{"formula": "Na₃Pt₄Ge₄", "sg": "I4̄3m", "xc": "r2SCAN", "optical dielectric constant (real part, 633 nm)": 2.0, "Im(ε) at 633 nm": 12}
{"formula": "Ni₆Sn₂B", "sg": "Fm3̄m", "xc": "r2SCAN", "optical dielectric constant (real part, 633 nm)": -4.4, "Im(ε) at 633 nm": 12}
{"formula": "La₃CuAu₃", "sg": "Imm2", "xc": "r2SCAN", "optical dielectric constant (real part, 633 nm)": -8.2, "Im(ε) at 633 nm": 12}
{"formula": "V₂GaC", "sg": "R3m", "xc": "r2SCAN", "optical dielectric constant (real part, 633 nm)": 4.1, "Im(ε) at 633 nm": 19}